DFT results

Formula & Symmetry & Functional & Lowest optical phonon frequency at Γ (imaginary shown as negative) [cm⁻¹] \\
\hline
rutile titanium dioxide & P4$_2$/mnm, No. 136 & MACE-MPA-0 (machine-learned potential) & -111.8 \\
GeSi$_3$ & I-42d, No. 122 & DFT (LDA) & 113.9 \\
PtCo$_2$Cu$_3$ & P-6m2, No. 187 & MACE-MPA-0 (machine-learned potential) & 42.54 \\
SrAg$_2$InGe & Imm2, No. 44 & DFT (r2SCAN) & 60.04 \\